Simulation summary

crystal, space group, method, average distance between Li and its 2 nearest neighbours [Å]
NaLi5H4At2, C222, DFT (r2SCAN), 2.130